LDA run on RuPdPtO₆ (P312) (remark: doubtful: it includes the strain energy of another functional's geometry) finished: heat of formation = -0.8 eV per atom